Formula; Symmetry; Method; Calculated VBM–CBM gap [eV]
ZrTl2Ga; No. 69; HSE12s; 0.0